Calculated properties

gas-phase reaction Ni(dmap)2 + CH3 → Ni(CH3N(CH3)CHCH(CH3)O)(dmap) + CH4, dmap: 1-dimethylamino-2-propoxide by transition-state theory with Eckart tunneling on PW6B95-D3(BJ)//ωB97X-D3(BJ) (remark: not checked against measurements) -> log10 k at 100 °C (high-pressure limit, k in cm³ molecule⁻¹ s⁻¹) -17.1, log10 k at 200 °C (high-pressure limit, k in cm³ molecule⁻¹ s⁻¹) -16.4, log10 k at 300 °C (high-pressure limit, k in cm³ molecule⁻¹ s⁻¹) -15.8, log10 k at 400 °C (high-pressure limit, k in cm³ molecule⁻¹ s⁻¹) -15.3
bond scission HCOOH(a) → HCOO(a) + H(a) on Mo(321) with an ethylbenzene adlayer of 1.2 molecules/nm², 1.67 nm² cell, PhEt: ethylbenzene by r2SCAN+rVV10//rev-vdW-DF2 (remark: the same calculation in rev-vdW-DF2 missed its lab check on clean surfaces' barriers; the clean surface's cell may differ in width) -> TS energy shift, covered minus clean surface, gas-referenced -0.15 eV
monoclinic Ga2O3, substitutional In on the Ga site adjacent to a missing Ga atom (InGa–VGa), charge -1, spin 1, on the Ga site with 4 O at a mean 1.84 Å and the Ga site with 6 O at a mean 2.00 Å, about Cs symmetry, nucleus: Ga with 6 O at 1.92 to 2.10 Å, 8.52 Å from the atom with the most spin, mean of 2 alike by r2SCAN on HSE06 geometries -> C_Q(⁶⁹Ga) 11.8 MHz, Voronoi spin population of the atom -0.007 electrons
BH2 adsorbed on Rh(211) precovered with 1.7 hfac per nm², 1.78 nm² cell, hfac: hexafluoroacetylacetonate by r2SCAN+rVV10//rev-vdW-DF2 (remark: the same calculation in rev-vdW-DF2 missed its lab check on clean surfaces; the layer has a lower arrangement that the search missed; the search may have missed a lower arrangement of the layer; the slab's lower magnetic state isn't used) -> formation energy ΔE_f with respect to gaseous BH3 and H2 -2.73 eV
reaction SiBr2CH3* → CH3* + SiBr2* on Mo/Si-terminated tetragonal MoSi2(110) by rev-vdW-DF2 (remark: this method missed its lab check) -> activation barrier relative to the adsorbed reactant 1.50 eV
the reaction CoCl2* → CoCl* + Cl* on Si-terminated CoSi2(111) precovered with 10.8 H per nm², 1.12 nm² cell by rev-vdW-DF2 (remark: this method missed its lab check on clean surfaces' barriers) -> activation barrier relative to the adsorbed reactant 1.06 eV, reverse barrier referenced to the products adsorbed separately 1.47 eV, apparent activation energy relative to the gas-phase reactant -2.47 eV, TS energy shift, covered minus clean surface, gas-referenced 0.84 eV
hexagonal BN, substitutional Be on the B site adjacent to substitutional C on the N site (BeB–CN), at the measured lattice, charge 0, spin 1, about C2v symmetry, nucleus: C with 2 B at 1.50 Å and 1 Be at 1.76 Å, part of the defect and with the most spin by DD-PBE0 on HSE06 geometries (remark: the ground state is unsure) -> ¹³C Fermi contact term a 33.5 MHz, axial component b of the carbon-13 hyperfine tensor (A∥ = a + 2b) -33.5 MHz, Voronoi spin population of the atom 1.265 electrons
OH-terminated amorphous SiO2 (4.1 OH nm⁻²), band of the O-H stretch of hydrogen-bonded OH bonded to Si (one mode per cell) at the reacting site after the step O-H* + O-HfI3* → (O)2HfI2* + HI (earlier: HfI4 binds at O-H and loses I as HI), cell area 1.5 nm² by r2SCAN+rVV10 (remark: one small patch, and a learned potential made the glass; the product may have lower forms) -> mean bond distance of the stretching bonds 0.972 angstrom, k_∥ (Cartesian, interatomic, along the bond) 44.1 eV/Å², H···O hydrogen-bond length 1.80 angstrom
the aqueous cleavage of the W-O bond of WO2(OH)-OWO2OH (a cluster model of WO3) by F⁻, 3 further explicit waters, etchant at 1 mol/L, a path on which the metal first binds the new group by DLPNO-CCSD(T)/CBS//B3LYP-D4 plus ωB97M-V/SMD solvation (remark: this method missed its lab check; no saddle was found, so a constrained structure stands in for it; includes the metal's uptake of water; the metal may hold too few waters; forms with a further bridge, which can be much lower, were left out) -> Gibbs free energy change ΔG on going from the separated reactants to the second TS (W–O scission) at 25 °C -24.6 kJ/mol
TiSi2 (space group Cmcm, #63), unsupported Ø 1.51 nm nanowire with [001] axial orientation, made, 45-atom Ti15Si30 repeat unit by RPBE on rescaled r2SCAN geometries -> density of states at the Fermi level 0.425 states/(eV atom)
amorphous indium gallium oxide with an atomic In:Ga ratio of 3:1, Ga atom (bonded to 5 O; to 6 O without the defect; 2.23 Å from the defect) at an O vacancy (charge +2; the missing O was bonded to 2 In and 2 Ga; nearest metals Ga at 2.2 Å, Ga at 2.3 Å, In at 2.3 Å, In at 2.4 Å and Ga at 3.6 Å) by HSE06 on r2SCAN geometries (remark: such values missed their lab check; a learned potential made the glass) -> C_Q(⁷¹Ga) 19.5 MHz
third reaction intermediate for OH⁻-induced rupture of the Si-N bond in a SiF3-NHSi(CH3)3 cluster representing SiCN, in aqueous solution, 3 further explicit waters, etchant at 1 mol/L, associative path; at this point: adduct by ωB97M-V/SMD//B3LYP-D4 -> WBI(Si–N_leaving) 0.40, net atomic charge of the silicon centre from intrinsic atomic orbitals 1.95 e, leaving N atom charge (IAO) -0.93 e, Si-O Wiberg bond order (new bond) 0.90